Computed values

crystal	method	superconducting critical temperature Tc at μ* = 0.10 [K]	superconducting critical temperature Tc at μ* = 0.16 [K]
alpha-pentatantalum trisilicide	r2SCAN	1.2	0.23